Computed values

In1 Rh1 Sc1 (space group Pnma) was studied in DFT (r2SCAN), where its heat of formation equals -0.76 eV/atom.
Y3Ni4Cu2 (space group C2/m) was studied in DFT (r2SCAN), where its heat of formation equals -0.32 eV/atom.
Au2 Ni1 Y8 (space group C2/m) was studied in DFT (r2SCAN), where its heat of formation equals -0.40 eV/atom.
Al2 Fe2 Ir2 Mn1 Ti1 (space group C2) was studied in DFT (r2SCAN), where its heat of formation equals -0.60 eV/atom.
Sr2LaTe3 (space group P-3m1) was studied in r2SCAN+rVV10, where its heat of formation equals -1.94 eV/atom.
Within r2SCAN+rVV10, Zr3TaS8 (space group R-3m) is found to have a heat of formation of -1.61 eV/atom.
Within r2SCAN+rVV10, Ba2 Sb1 Te5 Zn1 (space group Cmc21) is found to have a heat of formation of -1.04 eV/atom.
VC10N2H8F3 (space group I222) was studied in r2SCAN+rVV10, where its heat of formation equals -0.56 eV/atom.